Computed values

bare (0001) face of ruthenium, reaction EtSH → C2H5S* + H* (EtSH = ethanethiol), lateral cell area: 1.01 nm² by r²SCAN+rVV10 (remark: this method missed its lab check on barriers) -> reaction barrier from the adsorbed state 0.18 eV, ΔE‡ relative to the separated reactants -1.76 eV
gaseous ZrF(OH)2, name: fluorodihydroxozirconium by ωB97M-V without VV10//ωB97X-D3(BJ) -> net dipole moment 2.76 D
pristine rutile TiO₂(110) after substitution of 2 Cl for each of 3.5 O/nm², reaction O(surface) + Cl2(g) → 2 Cl(surface) + 1/2 O2(g), lateral cell area of 1.15 nm² by HSE06//r²SCAN+rVV10 (remark: not checked against measurements; sensitive to the slab's thickness) -> integral reaction energy at this coverage, averaged from zero coverage 0.09 eV
non-crystalline Ga-Zn oxide of metal composition Ga:Zn = 5:1, O atom (bonded to 2 Ga and 1 Zn at 1.85 to 2.01 Å), quenched sample no. 2, free of defects by HSE06 on r²SCAN geometries (remark: such values missed their lab check; a learned potential made the glass) -> electric quadrupole coupling constant C_Q of the O-17 nucleus 5.59 MHz
Au substituting for Ta in amorphous Ru₅₀Ta₅₀, unweighted average over sites by RPBE on r²SCAN geometries (remark: the same calculation in r2SCAN missed its lab check; a learned potential made the glass; only 2 sites gave a value; sites were chosen for an easy hop of the host's atom) -> excess activation energy of vacancy-mediated hopping over Ta's own (hop barrier difference less vacancy binding) -0.17 eV
elementary step CHC(CF₃)O* + * → CHC(CF₂)O* + F* on Cu(111) by RPBE//rev-vdW-DF2 -> intrinsic activation energy of the surface step, from the adsorbed reactant 1.38 eV
non-crystalline In-Zn oxide of metal composition In:Zn = 1:3, Zn atom (bonded to 4 O at 1.97 to 1.98 Å), quenched sample no. 1, free of defects by LAK on r²SCAN geometries (remark: such values missed their lab check; a learned potential made the glass) -> ⁶⁷Zn NQCC (C_Q) 18.3 MHz
amorphous oxide with a metal composition of In:Ga:Zn = 2:1:2, O atom (neighbours Ga at 1.97 Å (which has 3 O), Zn at 2.01 Å (4 O), In at 2.15 Å (4 O), In at 2.32 Å (6 O); 2.5 Å from the defect) at an O vacancy (charge 0; the missing O was bonded to 1 In, 1 Ga and 1 Zn; nearest metals Ga at 1.5 Å, Zn at 1.6 Å, In at 2.2 Å, Zn at 3.3 Å and Zn at 3.4 Å), 1 eV broadening applied, energy calibrant: measured ZnO peak by r²SCAN with a full core hole (remark: such values missed their lab check; a learned potential made the glass) -> O K-edge absorption onset at a cross section of 0.25 Mb 531.05 eV, intensity-weighted mean energy of the O K-edge absorption (528–548 eV) 538.24 eV, E_peak (O K-edge XAS, peak 1 of 3) 531.6 eV, energy of the 2nd of 3 peaks in the O K-edge XANES 534.9 eV, energy position of peak 3 of 3 in the O K-edge absorption spectrum 537.8 eV
interstitial H in loosely packed, low-density amorphous InGaZnO₄ (5.53 g/cm³), realization no. 6 of the 168-atom cell by DD-PBE0 (remark: a learned potential made the glass; the activation energy is too high, to judge by measurements) -> long-range Em from the lowest-energy site in the +1 charge state 1.38 eV
isolated slab with 6 metal-atom layers built from bulk ferroelectric Pca21 ZrO₂ in the (100) orientation, c-axis polarization, 2 HCl added to each side of the slab, in-plane cell area 26 Å² by one-shot HSE06 on r²SCAN+rVV10 orbitals and geometries (remark: not checked against measurements) -> surface energy (mean of both faces, relative to the crystal and free HCl at 0 K) -0.01 J/m^2, energy with respect to the bulk monoclinic (P21/c) phase and isolated HCl at 0 K 59.9 meV per cation, polymorph energy of the bulk from which the slab was cut, measured from the monoclinic (P21/c) bulk 62.4 meV per cation, E_ads per HCl on the clean slab (negative if exothermic) -1.110 eV
Ir single atom on freestanding 1H-MoS₂ (monolayer) with a 21.8° tilt grain boundary of 5-7 dislocation cores and S-S bonds, at its adsorption site by r²SCAN+rVV10 -> Bader charge of Ir 0.09 e, μ_Ir (Hirshfeld) 0.24 μB, total spin moment of the cell 1 μB, shortest Ir-S distance 2.25 Å, shortest Ir-Mo distance 2.68 Å
a-SiO₂ slab with 4.1 surface OH per nm², reaction Ru(chd)(CO)3 → Ru(chd)(CO)2* + CO (Ru(chd)(CO)3 = tricarbonyl(1,3-cyclohexadiene)ruthenium), A = 1.45 nm², P = 10 Pa by transition-state theory on ωB97M-V//r²SCAN+rVV10 (remark: r2SCAN+rVV10 missed its lab check on sticking probabilities; a lower path may exist; one patch of a glass that a learned potential made; the slab has a lower form; with estimated vibrations) -> log10 of the site-normalised net rate (s⁻¹) at 150 °C, parallel reactions not considered -8.1, log10 of the site-normalised net rate (s⁻¹) at 250 °C, parallel reactions not considered -6.6, log10 of the site-normalised net rate (s⁻¹) at 350 °C, parallel reactions not considered -5.6, log10 of the site-normalised net rate (s⁻¹) at 450 °C, parallel reactions not considered -4.8